First-principles data

When a Ga atom (neighbours O at 1.80, 1.81, 1.84 and 1.88 Å; nearest metal In at 2.99 Å; 2.21 Å from the defect) at an O vacancy (charge +2; the missing O was bonded to 3 In and 1 Ga; nearest metals In at 2.0 Å, Ga at 2.2 Å, In at 2.4 Å, In at 2.8 Å and Zn at 3.5 Å) in reduced-density amorphous InGaZnO4 (ρ = 4.75 g cm⁻³) is calculated with HSE06 ΔSCF on r²SCAN geometries (remark: not checked against measurements; a learned potential made the glass; without the cell's charged background, about 0.2 eV higher per unit of positive charge), the core-electron binding energy shift ΔCEBE of Ga 2p from the Ga mean in the defect-free film is -0.55 eV.